Computed values

Within DFT-r2SCAN, SrAl2S4 in I422 is found to have a volume of 23.6 Å³ per atom.
orthorhombic Mo₄Ag₃ in Fmmm was studied in DFT-HSE06, where its density of states within about 0.2 eV of the Fermi level equals 0.618 states/eV per atom.
Within DFT (LDA), Sb2S2Se in R-3m (remark: doubtful: it relaxed to a cell whose proportions differ from the given one's by over 8%) is found to have a volume of 23.9 Å³ per atom.
monoclinic K₂TlInSb₂ in Cm (at the lattice parameters of K₂AlInSb₂) was studied in DFT (LDA), where its calculated smallest direct gap equals 0.443 eV.